Calculated properties

At the PBEsol level, Cs2MoCl6 (Fm-3m) shows a K0 of 12 GPa.

According to SCAN, ordered Sc0.75In0.25N (C2/m, #12) has a theoretical Eg of 1.37 eV.